| compound | space group | case | theory | remark | Si-29 contact hyperfine constant [MHz] | ²⁹Si dipolar hyperfine coupling T (A∥ = a_iso + 2T) [MHz] |
|---|---|---|---|---|---|---|
| diamond cubic Si | Fd-3m | Mn on Si's site, charge 0, spin 3/2, about C3v symmetry, nucleus: Si with 4 Si at 2.34 to 2.36 Å, 5.92 Å from the atom with the most spin, mean of 3 alike | HSE06 | may be spin-contaminated; the isotropic part lacks core polarization | -2.81 | -0.37 |